Simulation summary

- single Sb atom on free-standing monolayer 1H-MoS2 with one S of the top layer substituted by O, landing site for approach from below: r²SCAN+rVV10 electrons lost by Sb according to Bader charge analysis 0.31 e, Hirshfeld magnetic moment of Sb 0.86 μ_B, spin moment of the whole cell (N↑ − N↓) 1 μ_B, nearest-neighbour Sb–S distance 2.37 Å
- Ge (Fd-3m, no. 227), Sb on Ge's site at the coherent twin boundary on (111), q = 0, impurity together with the carrier it contributes, as at high dopant concentration: r²SCAN (VASP) Bader charge of Sb at the site nearest the fault plane 0.0 e, distance from Sb on the site closest to the fault plane to its nearest Ge neighbor 2.637 Å, off-center displacement of Sb at the site closest to the fault plane 0.00 Å, Q_Bader(Sb), far from the fault 0.0 e, smallest antimony–germanium separation well away from the fault 2.636 Å, off-site shift Δr(Sb) at a site remote from the fault 0.00 Å
- Sb/1T-SnS2 monolayer with one upper-face S monovacancy (one Sb atom, no substrate), at its adsorption site for approach from above: r²SCAN+rVV10 electrons lost by Sb according to Bader charge analysis -0.01 e, Hirshfeld magnetic moment of Sb 0.51 μ_B, spin moment of the whole cell (N↑ − N↓) 1 μ_B, nearest-neighbour Sb–Sn distance 2.85 Å
- InAs (F-43m, no. 216), Sb on In's site at the coherent twin boundary on (111), rotational twin, charge state 0: r2SCAN Bader charge of Sb at the site nearest the fault plane 0.61 e, shortest interatomic distance from Sb at the site adjacent to the fault plane (closest site) 2.775 Å, Q_Bader(Sb), far from the fault 0.61 e, dNN(Sb) far from the fault 2.775 Å, defect relaxation volume away from the fault, in the bulk-like region 14.1 Å³
- one Sb atom on a free-standing graphene membrane with a H-terminated nanopore made by removing one six-membered ring, with 6 rim atoms bearing one H each, adatom at its binding site: r²SCAN+rVV10 electrons lost by Sb according to Bader charge analysis 0.06 e, Hirshfeld magnetic moment of Sb 2.75 μ_B, spin moment of the whole cell (N↑ − N↓) 3 μ_B, nearest-neighbour Sb–H distance 3.34 Å, nearest-neighbour Sb–C distance 3.92 Å